First-principles data

Calculations on orthorhombic V$_{5}$Ir(010) (Cmmm, #65) (t$_{film}$ = 12.5 Å) with r2SCAN+SOC yield a work function of 4.8 eV.
With LDA, we obtain for tetragonal ScNbSi(100) (P4/nmm, #129) (t$_{film}$ = 9.6 Å) a work function of 3.9 eV.